Calculated properties

We ran r2SCAN0 on an As dopant on an O site (AsO) (5-fold site) in barium aluminate (P6_322) (doped with 12.5% arsenic) and found that its calculated gap between filled and empty levels is 2.319 eV, its net spin moment of the cell is 1 μB and its largest spin moment on one atom is 0.467 μB.
We ran HISS on a neutral H interstitial (H_i) in NiTaO4 (I4_1md) (36-site supercell) (remark: doubtful: the run may have ended in a false, metastable or unconverged electronic or spin state) and found that its calculated gap between filled and empty levels is 0.000 eV.
We ran PBEsol on a neutral Zn vacancy (site 5 of 6) in CdZn3S2Te2 (Cm) (32-atom cell) and found that its calculated gap between filled and empty levels is 0.000 eV and its calculated widest gap near the Fermi level is 0.368 eV.
We ran DD-RSH-CAM on a H dopant on an O site (HO) (site 2 of 4) in Ba4Ti3O10 (Fmm2) (1 out of 20) and found that its calculated gap between filled and empty levels is 0.000 eV.
When Nb substituting for Cd in chalcopyrite CdGeAs2 (I-42d) (1 in 10) is calculated with WC (remark: doubtful: the moment doesn't fit the electron count, so bands are partly filled on this k-mesh), the calculated gap between filled and empty levels is 0.000 eV.
When a Fe dopant on a Tc site (FeTc) in LiCa2TcH6 (Fm-3m) (1 out of 4) is calculated with HSE06, the calculated gap between filled and empty levels is 1.641 eV, the net spin moment of the cell is 1 μB and the largest spin moment on one atom is 0.869 μB.
When a neutral C-site vacancy (VC) in MgB2C2 (Pnnm) (60-site supercell) is calculated with LC-ωPBE, the calculated gap between filled and empty levels is 3.896 eV.
When a S dopant on an O site (SO) in K5PtAuO2 (P4/mmm) (doped with 25% sulfur) is calculated with r2SCAN0, the calculated gap between filled and empty levels is 1.844 eV.
When a neutral Si-site vacancy (VSi) (site 3 of 9) in ordered Sn0.0625Ge0.125Si0.8125 (Cm) (32-site supercell) is calculated with LDA, the calculated gap between filled and empty levels is 0.000 eV.
We ran HSE06 on an In dopant on a Pb site (InPb) (site 1 of 4) in ordered Pb2SnSe2.5Te0.5 (P3m1) (1 out of 12) and found that its calculated gap between filled and empty levels is 0.000 eV.
We ran PBEsol on a Zn dopant on a Cu site (ZnCu) in Cu2HgSnTe4 (I-42m) (1 out of 8) and found that its calculated gap between filled and empty levels is 0.000 eV.
When a neutral O-site vacancy (v_O) (next to 1 V) in HfV2WO10 (P4) (28-site supercell) is calculated with r2SCAN, the calculated gap between filled and empty levels is 0.509 eV.
When a Fe dopant on a Ge site (FeGe) in phenacite-type germanium nitride (1 out of 18) is calculated with CAM-B3LYP, the calculated gap between filled and empty levels is 3.983 eV, the net spin moment of the cell is 4 μB and the largest spin moment on one atom is 3.201 μB.
When a neutral In-on-Li antisite defect (InLi) (site 2 of 2) in Li2In2SiS6 (Cc) (44-site supercell) is calculated with PBEsol, the calculated gap between filled and empty levels is 0.717 eV.
We ran PBEsol on B1 lead selenide and found that its calculated gap between filled and empty levels is 0.165 eV and its calculated widest gap near the Fermi level is 0.326 eV. Experiment gives it a band gap of 0.27 eV (cubic, 300 K).
When a neutral Ta self-interstitial (Ta_i) in TiTa3O6 (R-3) (40-site supercell) is calculated with r2SCAN, the calculated gap between filled and empty levels is 0.131 eV.
We ran HSE06 on a Sn dopant on a Bi site (SnBi) in Sr2HgPBi (P-1) (1 out of 6) and found that its calculated gap between filled and empty levels is 0.000 eV.
When a neutral H-site vacancy (VH) (site 4 of 4) in a sheet of CuC3NH4I (40-site supercell) is calculated with HISS, the calculated gap between filled and empty levels is 1.673 eV, the net spin moment of the cell is 1 μB and the largest spin moment on one atom is 0.165 μB.
When a Pb dopant on a Nb site (PbNb) in barium metaniobate (Pbam) (1 out of 8) is calculated with HSE06 (remark: doubtful: the run may have ended in a false, metastable or unconverged electronic or spin state), the calculated gap between filled and empty levels is 0.000 eV.
When a neutral Sb-site vacancy (VSb) (site 2 of 4) in In5Al2Sb7 (Imm2) (28-site supercell) is calculated with HSE06, the calculated gap between filled and empty levels is 0.000 eV.
When Sn substituting for Fe in LiMgFeO3 (C2) (1 in 8) is calculated with r2SCANh (remark: doubtful: the k-mesh, or the interpolation on it, may be too coarse), the calculated gap between filled and empty levels is 0.249 eV.
We ran HSE06 on a Ga dopant on an In site (GaIn) (site 6 of 7) in In7P5Sb2 (Cm) (1 out of 21) and found that its calculated gap between filled and empty levels is 0.000 eV.
We ran LDA on Sb12Se2Te21 (R3) (middle pair) and found that its calculated gap between filled and empty levels is 0.000 eV.
We ran PBEsol on a P dopant on a Sb site (PSb) in Na2AuSb (Cmcm) (1 out of 8) and found that its calculated gap between filled and empty levels is 0.194 eV and its calculated widest gap near the Fermi level is 0.207 eV.